PET-OMat-S (machine-learned potential) predicts that Pd substituting for Ni (next to 3 As and 3 Se) in Ni4As3Se5 (R3) (1 in 8) has a ΔE_sub of -0.12 eV. MACE-MPA-0 (machine-learned potential) gives a Sb_Sn center in monoclinic SnSi2O6 (C2) (1 in 4) a ΔE_sub of 1.27 eV. MACE-MPA-0+D3(BJ) (machine-learned potential) predicts that an I_S center in a sheet of In6TeSe3S2 (1 in 6) has a ΔE_sub of 0.10 eV. DFT-LDA predicts that an As_O center (next to 2 Ga) in monoclinic InGaO3 (Cm) (1 in 18) (remark: doubtful: it includes the strain energy of another functional's geometry) has a ΔE_sub of 4.97 eV. DFT (PBE) predicts that a Co_V center in hexagonal VMoN2 (P63/mmc) (1 in 8) has a ΔE_sub of 3.93 eV. SCAN gives an I_S center in monoclinic Pd2Se3S (P21) (1 in 4) (remark: doubtful: it includes the strain energy of another functional's geometry) a ΔE_sub of 1.15 eV. DFT (PBE) gives a Ga_In center in rhombohedral ScInO3 (R3c) (1 in 8) (remark: doubtful: it includes the strain energy of another functional's geometry) a ΔE_sub of -0.38 eV. PET-MAD-S 1.6 (machine-learned potential) gives Sb substituting for Pb in PbCdSSe (R3m) (1 in 7) a ΔE_sub of 1.38 eV. r2SCAN meta-GGA predicts that an Al_Si center in tetragonal Zn2SiGeAs4 (I-4) (1 in 4) has a ΔE_sub of -0.20 eV. optB88-vdW gives a P_Se center (next to 1 Sn and 2 Ti) in monoclinic TiSnSe4 (P2/m) (1 in 16) (remark: doubtful: it includes the strain energy of another functional's geometry) a ΔE_sub of 1.24 eV. DFT (PBEsol) gives W substituting for Sb in PbSb2O6 (P-31m) (1 in 12) a ΔE_sub of -1.73 eV. r2SCAN meta-GGA gives Sn substituting for Ge in zinc-blende SiGe (F-43m) (1 in 16) (remark: doubtful: it includes the strain energy of another functional's geometry) a ΔE_sub of 0.49 eV. DFT-LDA predicts that an As_P center (site 1 of 2) in monoclinic Ga2AlN2P (Cm) (1 in 6) (remark: doubtful: it includes the strain energy of another functional's geometry) has a ΔE_sub of 0.79 eV. PBE+D3(BJ) predicts that a Ge_In center (site 1 of 2) in 3R-indium monoselenide (1 in 14) has a ΔE_sub of 1.33 eV. PET-MAD-S 1.6 (machine-learned potential) predicts that an As_Se center (next to 3 Hf) in hexagonal TaHfSe4 (P-6m2) (1 in 16) (remark: doubtful: it includes the strain energy of another functional's geometry) has a ΔE_sub of 2.10 eV. PET-MAD-S 1.6 (machine-learned potential) gives La substituting for Rb in RbCu4S3 (P4/mmm) (1 in 4) a ΔE_sub of -1.95 eV. PET-OMat-S (machine-learned potential) gives W substituting for Mo (site 3 of 3) in TiMoN2 (C2/m) (1 in 8) a ΔE_sub of 0.35 eV. PET-MAD-S 1.6 (machine-learned potential) gives a Br_S center in hexagonal HfReS2Se2 (P-6m2) (1 in 8) (remark: doubtful: it includes the strain energy of another functional's geometry) a ΔE_sub of 1.17 eV. DFT (PBEsol) predicts that C substituting for B in RuB2 (Pmmn) (1 in 16) has a ΔE_sub of 1.98 eV. PBE+D3(BJ) gives a Ge_Si center (8-fold site) in tetragonal LaMg4Si3 (P4/mmm) (1 in 12) (remark: doubtful: it includes the strain energy of another functional's geometry) a ΔE_sub of -0.44 eV. PBE+D3(BJ) gives an I_Te center in trigonal iridium ditelluride (1 in 18) a ΔE_sub of -0.05 eV. MACE-MPA-0 (machine-learned potential) gives In substituting for Sn (site 1 of 2) in SnGeSiN4 (Pm) (1 in 4) a ΔE_sub of 0.95 eV. DFT (PBEsol) gives a F_O center in monoclinic GeSiN2O (Cc) (1 in 6) a ΔE_sub of 1.39 eV. MACE-MPA-0 (machine-learned potential) predicts that Sn substituting for As (site 2 of 2) in NbMoAs2 (P-3m1) (1 in 16) has a ΔE_sub of 1.27 eV. PET-MAD-S 1.6 (machine-learned potential) predicts that a Br_Se center in trigonal NbSn3S6Se2 (P-3m1) (1 in 6) (remark: doubtful: it includes the strain energy of another functional's geometry) has a ΔE_sub of -0.54 eV. DFT (PBE) gives a S_Te center (site 2 of 6) in a sheet of Bi2InSbTe6 (1 in 12) (remark: doubtful: it includes the strain energy of another functional's geometry) a ΔE_sub of -0.02 eV. PBE+D3(BJ) gives an As_Te center in hexagonal TiMoS2Te2 (P-6m2) (1 in 8) a ΔE_sub of 0.65 eV. DFT (PBE) predicts that a Hf_Mo center in hexagonal MoCrC2 (P63/mmc) (1 in 8) (remark: doubtful: it includes the strain energy of another functional's geometry) has a ΔE_sub of 0.24 eV. r2SCAN meta-GGA predicts that a Si_As center in monoclinic LiAsSe2 (C2/m) (1 in 8) has a ΔE_sub of 0.16 eV. DFT (PBE) gives an Al_Sn center in tetragonal cobalt distannide (CoSn2) (I4/mcm) (1 in 16) (remark: doubtful: it includes the strain energy of another functional's geometry) a ΔE_sub of -0.33 eV. SevenNet-0 (machine-learned potential) gives a Mn_Hf center in trigonal HfMoC (P3m1) (1 in 9) a ΔE_sub of 2.00 eV. MACE-MPA-0 (machine-learned potential) predicts that a B_C center (site 1 of 3) in trigonal tin carbide (SnC) (P3m1) (1 in 12) has a ΔE_sub of -1.21 eV.